Calculated properties

[r2SCAN+rVV10] EtOH adsorbed on bare monoclinic ZrO2(-111), adsorbed as the whole molecule, 0.75 per square nanometre: Bader net charge on the adsorbed molecule or its fragments = 0.00 e, ΔE_vac on adsorption = -0.44 eV
[harmonic transition-state theory on RPBE//rev-vdW-DF2] the reaction CH3CH2I* → CH2CH2I* + H* on Cu(111) (remark: a reactant or product has no intact minimum; the reactant is unbound in this method, so this means little): lg(k_fwd/s⁻¹) at 200 °C = -3.8, lg(k_fwd/s⁻¹) at 300 °C = -0.9, lg(k_fwd/s⁻¹) at 400 °C = 1.1
[r2SCAN ΔSCF on r2SCAN+rVV10 geometries] clean NiAl(110), F atom (bonded to 2 Al of the surface; one of 2 alike) of reacted XeF2 (split into Xe (with no bond to the surface) and 2 × F (on Al)), adsorbed at a surface density of 1.08 × 10¹⁴ per cm² (remark: not checked against measurements; other products may be lower): F 1s CLS vs. Xe-bonded F in gas-phase XeF2 (WF of the adsorbate-free surface added) = -1.57 eV, initial-state contribution to the fluorine 1s chemical shift from fluorine bonded to xenon in XeF2 vapour, corrected by adding the adsorbate-free substrate's work function = 0.87 eV, screening term in ΔE_B(F 1s) relative to Xe-bound F in XeF2(g), with the adsorbate-free work function φ added to the Fermi-referenced E_B = -2.44 eV
[DFT-r2SCAN] Ru (space group P6_3/mmc), jump of one solute Mn atom into a neighboring Ru vacancy, 2.7 Å hop along (1, 1, 0) in fractional coordinates (remark: not checked against measurements): migration barrier = 1.25 eV